Calculated properties

r²SCAN run on Ge dangling bond backed by Ge_2O, with added NH2, in the interface region of GeO2 on a Ge(001) substrate, 0.8 Å into the Ge from interface 1 (remark: one site in one model; shallow levels aren't counted; a lower structure may be missing; the passivant also bonds to other atoms; its depth differs with its charge) finished: stable charge across the gap of Ge = 0.00 e